r²SCAN with HSE06 band edges run on crystalline Hf3TaC4 on amorphous Al2O3 with 2 O/nm² between them (remark: a learned potential made the glass; doubtful) finished: p-SBH = 2.933 eV
r²SCAN with HSE06 band edges run on amorphous Al2O3–Co3Fe interface (remark: a learned potential made the glass; doubtful) finished: p-SBH = 3.936 eV
r²SCAN with HSE06 band edges run on amorphous Al2O3–crystalline W3Ti interface, with 4.5 O/nm² at the interface (remark: a learned potential made the glass; doubtful) finished: p-SBH = 3.793 eV
r²SCAN with HSE06 band edges run on amorphous HfSiO4–Ru3W interface (remark: a learned potential made the glass; doubtful) finished: p-SBH = 4.232 eV
r²SCAN with hybrid band edges run on amorphous B0.6Ta0.4O1.9 on 4H-SiC (remark: a learned potential made the glass) finished: hole injection barrier = 2.686 eV
r²SCAN with HSE06 band edges run on amorphous Al2O3–crystalline MoTaC2 interface, with 4.5 O/nm² at the interface (remark: a learned potential made the glass; doubtful) finished: p-SBH = 3.856 eV
r²SCAN with HSE06 band edges run on RuSn on amorphous SiO2 (remark: a learned potential made the glass; doubtful) finished: p-SBH = 4.868 eV
r²SCAN with HSE06 band edges run on crystalline Ni3Ru on amorphous Al2O3 (remark: a learned potential made the glass; doubtful) finished: p-SBH = 3.517 eV
r²SCAN with HSE06 band edges run on La3Co on amorphous HfO2 (remark: a learned potential made the glass; doubtful) finished: p-SBH = 4.647 eV
r²SCAN with HSE06 band edges run on largely disordered CuZr on amorphous ZrO2 with 4.5 O/nm² between them (remark: a learned potential made the glass; doubtful) finished: p-SBH = 4.28 eV
r²SCAN with HSE06 band edges run on amorphous ZrO2–largely disordered Al interface, with 4.5 O/nm² at the interface (remark: a learned potential made the glass; doubtful) finished: p-SBH = 4.266 eV
r²SCAN with HSE06 band edges run on crystalline V3TaN4 on amorphous Al2O3 with 2 O/nm² between them (remark: a learned potential made the glass; doubtful) finished: p-SBH = 3.88 eV
r²SCAN with hybrid band edges run on amorphous B0.8Ta0.2O1.7–GaN interface (remark: a learned potential made the glass) finished: hole injection barrier = 2.038 eV
r²SCAN with HSE06 band edges run on amorphous ZrO2–crystalline NbRu interface (remark: a learned potential made the glass; doubtful) finished: p-SBH = 3.847 eV
r²SCAN with HSE06 band edges run on crystalline MoAlN2 on amorphous HfSiO4 with 4.5 O/nm² between them (remark: a learned potential made the glass; doubtful) finished: p-SBH = 3.446 eV
r²SCAN with HSE06 band edges run on crystalline PtRu on amorphous HfO2 with 2 O/nm² between them (remark: a learned potential made the glass; doubtful) finished: p-SBH = 2.705 eV